Calculated properties

1. carbon interstitial (C_i) in the vicinity of the SiO2–4H-SiC(1-100) interface, 1.0 Å into the amorphous SiO2 from interface 1, bonded to 1 C + 1 O at charge +2, bonded to 1 O at charge -2: HISS (remark: one site in one model; includes a wider rearrangement of the stack; its rebonding leaves an atom further out short of a bond; the same calculation in HSE06 missed its lab check) effective electron correlation energy, U_eff, of the defect in charge state +1 2.04 eV, effective electron correlation energy, U_eff, of the defect in charge state 0 1.11 eV, effective electron correlation energy, U_eff, of the defect in charge state -1 0.88 eV